DFT results

Calculations on SiBr2I2(ads) → SiBrI2(ads) + Br(ads) on hexagonal MoSi2(10-11) (Si termination) with harmonic transition-state theory on RPBE//rev-vdW-DF2 (remark: the surface itself rearranges; the reactant is unbound in this method, so this means little) yield a log10 kf(200 °C) in s⁻¹ of 4.7, a log10 kf(300 °C) in s⁻¹ of 6.2 and a log10 kf(400 °C) in s⁻¹ of 7.2.
With harmonic transition-state theory on RPBE//rev-vdW-DF2, we obtain for the reaction Al(Cp)* → Al* + (Cp)* on Al/Co-terminated CoAl(110) a log10 kf(200 °C) in s⁻¹ of -3.7, a log10 kf(300 °C) in s⁻¹ of -1.0, a log10 kf(400 °C) in s⁻¹ of 1.0, a log₁₀(k_−1/s⁻¹), reverse step, per site with θ = 1 for each reacting adsorbate, T = 300 °C of 10.0 and a log10 of the reactive sticking probability at 300 °C of 0.0.
Calculations on the reaction CH3C(C)CH* + O* → CH3C(C)C* + OH* on Ru(0001) with harmonic transition-state theory on optB88-vdW//rev-vdW-DF2 (remark: the same calculation in rev-vdW-DF2 missed its lab check on barriers) yield a common logarithm of the rate constant of the forward reaction in s⁻¹ per site, at 200 °C and unit coverages of -4.6, a common logarithm of the rate constant of the forward reaction in s⁻¹ per site, at 300 °C and unit coverages of -1.5, a common logarithm of the rate constant of the forward reaction in s⁻¹ per site, at 400 °C and unit coverages of 0.8 and a log₁₀(k_−1/s⁻¹), reverse step, per site with θ = 1 for each reacting adsorbate, T = 300 °C of 5.4.
With harmonic transition-state theory on RPBE//rev-vdW-DF2, we obtain for the reaction MoO(OH)Br2* → MoO2Br2* + H* on Mo(321) a log10 kf(200 °C) in s⁻¹ of 7.5, a log10 kf(300 °C) in s⁻¹ of 8.5, a log10 kf(400 °C) in s⁻¹ of 9.1 and a log₁₀(k_−1/s⁻¹), reverse step, per site with θ = 1 for each reacting adsorbate, T = 300 °C of -0.9.
Calculations on the reaction SiH2SiH2* → 2 SiH2* on Si-terminated C54-TiSi2(111) with harmonic transition-state theory on r2SCAN+rVV10//rev-vdW-DF2 (remark: the same calculation in rev-vdW-DF2 missed its lab check on barriers; the saddle has no imaginary mode on a rigid slab) yield a log10 kf(200 °C) in s⁻¹ of 9.6, a log10 kf(300 °C) in s⁻¹ of 10.1, a log10 kf(400 °C) in s⁻¹ of 10.4 and a log₁₀(k_−1/s⁻¹), reverse step, per site with θ = 1 for each reacting adsorbate, T = 300 °C of 8.0.
Calculations on the reaction CH2CH* → C2H2* + H* on Al-terminated Al3Ta(110) with harmonic transition-state theory on rev-vdW-DF2 (remark: this method missed its lab check on barriers) yield a log10 kf(200 °C) in s⁻¹ of 3.6, a log10 kf(300 °C) in s⁻¹ of 5.2, a log10 kf(400 °C) in s⁻¹ of 6.2 and a log₁₀(k_−1/s⁻¹), reverse step, per site with θ = 1 for each reacting adsorbate, T = 300 °C of 9.6.
With harmonic transition-state theory on optB88-vdW//rev-vdW-DF2, we obtain for breakdown of COH already adsorbed on rhodium (211) into OH* and adsorbed C (remark: the same calculation in rev-vdW-DF2 missed its lab check on barriers) a log10 kf(200 °C) in s⁻¹ of 2.8, a log10 kf(300 °C) in s⁻¹ of 4.5, a log10 kf(400 °C) in s⁻¹ of 5.7 and a log₁₀(k_−1/s⁻¹), reverse step, per site with θ = 1 for each reacting adsorbate, T = 300 °C of 0.5.
With harmonic transition-state theory on rev-vdW-DF2, we obtain for the reaction Ir(CH2CHCH2)3* + O* → Ir(CH2CHCH2)2(CH2CHCH)* + OH* on the Ir(211) surface (remark: this method missed its lab check on barriers) a common logarithm of the rate constant of the forward reaction in s⁻¹ per site, at 200 °C and unit coverages of -7.4, a common logarithm of the rate constant of the forward reaction in s⁻¹ per site, at 300 °C and unit coverages of -3.9, a common logarithm of the rate constant of the forward reaction in s⁻¹ per site, at 400 °C and unit coverages of -1.5 and a log₁₀(k_−1/s⁻¹), reverse step, per site with θ = 1 for each reacting adsorbate, T = 300 °C of -8.8.
Calculations on the reaction C2H6* → C2H5* + H* on Cu(111) with harmonic transition-state theory on RPBE//rev-vdW-DF2 (remark: the reactant is unbound in this method, so this means little) yield a log10 kf(200 °C) in s⁻¹ of -6.1, a log10 kf(300 °C) in s⁻¹ of -3.1 and a log10 kf(400 °C) in s⁻¹ of -1.0.
With harmonic transition-state theory on rev-vdW-DF2, we obtain for bond cleavage in CH3N* yielding CH2N* and H* on the Mo/N-terminated (001) facet of β-phase Mo2N (remark: this method missed its lab check on barriers) a log10 kf(200 °C) in s⁻¹ of 8.2, a log10 kf(300 °C) in s⁻¹ of 8.8, a log10 kf(400 °C) in s⁻¹ of 9.3 and a log₁₀(k_−1/s⁻¹), reverse step, per site with θ = 1 for each reacting adsorbate, T = 300 °C of 6.7.
With harmonic transition-state theory on r2SCAN+rVV10//rev-vdW-DF2, we obtain for the surface reaction NO_ads → N_ads + O_ads on the Si termination of IrSi(011) (cell parameters b < a < c) (remark: the same calculation in rev-vdW-DF2 missed its lab check on barriers) a log10 kf(200 °C) in s⁻¹ of 10.2, a log10 kf(300 °C) in s⁻¹ of 10.7, a log10 kf(400 °C) in s⁻¹ of 11.1 and a log₁₀(k_−1/s⁻¹), reverse step, per site with θ = 1 for each reacting adsorbate, T = 300 °C of 1.0.
With harmonic transition-state theory on rev-vdW-DF2, we obtain for the reaction between adsorbed H2O and one oxygen adatom forming 2 surface-bound OH species on the (111) face of platinum (remark: this method missed its lab check on barriers) a common logarithm of the rate constant of the forward reaction in s⁻¹ per site, at 200 °C and unit coverages of 5.1, a common logarithm of the rate constant of the forward reaction in s⁻¹ per site, at 300 °C and unit coverages of 6.2 and a common logarithm of the rate constant of the forward reaction in s⁻¹ per site, at 400 °C and unit coverages of 7.1.
With harmonic transition-state theory on rev-vdW-DF2, we obtain for the reaction PH3* → PH2* + H* on Si-terminated CoSi2(111) (remark: this method missed its lab check on barriers) a log10 kf(200 °C) in s⁻¹ of 4.6, a log10 kf(300 °C) in s⁻¹ of 6.0, a log10 kf(400 °C) in s⁻¹ of 7.1, a log₁₀(k_−1/s⁻¹), reverse step, per site with θ = 1 for each reacting adsorbate, T = 300 °C of 4.2 and a log10 of the reactive sticking probability at 300 °C of -0.5.
With harmonic transition-state theory on RPBE//rev-vdW-DF2, we obtain for the Ti(NH)Br*-to-Ti(HBr)N* step over the N/Ti-terminated TiN(100) facet a log10 kf(200 °C) in s⁻¹ of -16.2, a log10 kf(300 °C) in s⁻¹ of -11.0, a log10 kf(400 °C) in s⁻¹ of -7.4 and a log10 of the reverse rate constant in s⁻¹ at 300 °C of 12.4.
With harmonic transition-state theory on optB88-vdW//rev-vdW-DF2, we obtain for Al(N(CH3)2)3* + TiF4* → Al(N(CH3)2)3F* + TiF3* on the Al-terminated Al3Ti(110) surface (remark: the same calculation in rev-vdW-DF2 missed its lab check on barriers; only an estimate, as no saddle converged) a common logarithm of the rate constant of the forward reaction in s⁻¹ per site, at 200 °C and unit coverages of -0.5, a common logarithm of the rate constant of the forward reaction in s⁻¹ per site, at 300 °C and unit coverages of 2.0, a common logarithm of the rate constant of the forward reaction in s⁻¹ per site, at 400 °C and unit coverages of 3.7 and a log₁₀(k_−1/s⁻¹), reverse step, per site with θ = 1 for each reacting adsorbate, T = 300 °C of 9.2.
With harmonic transition-state theory on rev-vdW-DF2, we obtain for the elementary step CH2CH(O)CH2NC* → CH2CHCH2NC* + O* on the Ni-terminated (100) surface of δ-Ni2Si (axes b < a < c) (remark: this method missed its lab check on barriers) a log10 kf(200 °C) in s⁻¹ of 8.3, a log10 kf(300 °C) in s⁻¹ of 9.2, a log10 kf(400 °C) in s⁻¹ of 9.8 and a log₁₀(k_−1/s⁻¹), reverse step, per site with θ = 1 for each reacting adsorbate, T = 300 °C of 1.9.